Formula, Case, Functional, Remark, Result
bare a-InGaZnO4, "Cl atom (bonded to Zr, and to Zn of the surface) of intact adsorbed ZrCl4, 0.86 nm⁻² coverage", HSE06 ΔSCF on r2SCAN+rVV10 geometries, "not checked against measurements; one small patch, and a learned potential made the glass", core-level Cl 2p3/2 binding-energy shift (relative to Cl bonded to Zr in gaseous ZrCl4) -0.99 eV
amorphous Al2O3 with 7.2 OH per nm², "Cl atom (bonded to Si; accepting 2 H bonds from O) of intact adsorbed SiH2Cl2, coverage 0.90 per nm²", r2SCAN ΔSCF on r2SCAN+rVV10 geometries, "not checked against measurements; one small patch, and a learned potential made the glass; the surface is metastable, as it has a lower form; a bond of the surface opens", core-level Cl 2p3/2 binding-energy shift (relative to Cl bonded to Si in gaseous SiH2Cl2) -2.91 eV; initial-state part of the Cl 2p3/2 shift (relative to Cl bonded to Si in gaseous SiH2Cl2) -1.59 eV; final-state (screening) part of the Cl 2p3/2 shift (relative to Cl bonded to Si in gaseous SiH2Cl2) -1.32 eV